Simulation summary

Y8PtGe3Te4 (R-3m), Lu substituting for Y (next to 3 Ge and 3 Te), 1 in 16 by r2SCAN+rVV10+SOC → DOS within ~0.4 eV of EF 0.371 states/eV per atom